First-principles data

Compound & Case & Functional & Remark & Result \\
\hline
C + Ca system (two neutral atoms in free space) & lowest-lying state found, central collision (b = 0), energy in the centre-of-mass frame & scalar-relativistic PBE0 & not checked against measurements & r_min at 1000 eV 0.3209 Å; r_min at 3000 eV 0.1922 Å \\
clean α-Al2O3(0001) surface & reaction Al* + CF3COOH(g) → Al(CF3COO)* + H* (on O) at a top Al atom (originally bonded to 3 O), in-plane supercell area: 1.37 nm2 & HSE06-D3(BJ)//r2SCAN+rVV10 & not checked against measurements & energy change on ligand uptake -2.50 eV \\
HCHO_ad → HCO_ad + H_ad on δ-Ni2Si (100) (Ni-terminated, axes b < a < c) & - & rev-vdW-DF2 & not checked against measurements & surface reaction energy ΔE, each adsorbate in its own cell -0.11 eV \\
reaction Mo((CH3)3CN)2Cl2(g) + 5 HCOOH(g) → Mo(s) + 2 CH3CN(g) + 9 HCHO(g) + 2 HCl(g) + H2O(g) & - & optB88-vdW//rev-vdW-DF2 & this method missed its lab check, putting depositions too far uphill & reaction energy (electronic) 12.46 eV; free energy of reaction, ΔG_r, at 200 °C and a partial pressure of 1 bar for each gas 5.37 eV; free energy of reaction, ΔG_r, at 300 °C and a partial pressure of 1 bar for each gas 4.13 eV; free energy of reaction, ΔG_r, at 400 °C and a partial pressure of 1 bar for each gas 2.89 eV \\
bcc Mo(110)/Ti-terminated NaCl-type TiN(111) (7 atomic layers)/bcc Mo(110) stack & bottom-to-top order, commensurate at 10:9:10 surface unit cells, ≤0.9% strain, close-packed directions aligned & r2SCAN & an idealized interface & lower-interface interlayer spacing, Mo–TiN 2.34 Å; min. Mo-N interatomic distance, Mo/TiN (bottom interface) 3.58 Å; min. Mo-Ti interatomic distance, Mo/TiN (bottom interface) 2.72 Å \\
electron-attachment-induced fragmentation of vapor-phase RhH(CO)2 into Rh(CO)2⁻ and neutral H & - & PBE0-D3(BJ)//ωB97X-D3(BJ) & not checked against measurements & thermodynamic threshold (T = 0 K) 0.77 eV \\
ClF3/H/Si0.5Ge0.5(100)-(2×1) with 1 ML H, i.e. one H per surface dimer atom & intact molecule, surface coverage 0.82 nm^-2 & RPBE-D3//r2SCAN+rVV10 & not checked against measurements; one random arrangement of the alloy; at best metastable, as a reacted form is lower in r2SCAN+rVV10 & energy of adsorption, negative when adsorption is favorable -0.54 eV \\
gaseous BH2(OiPr) & - & PBE0-D3(BJ) & - & magnitude of the dipole moment 1.82 D; ε_HOMO -8.48 eV; calculated frontier orbital energy gap 8.06 eV; zero-point vibrational energy 315.5 kJ/mol; standard entropy S° at 298 K 325 J/(mol K); harmonic vibrational frequency of the most intense IR band 2642 1/cm \\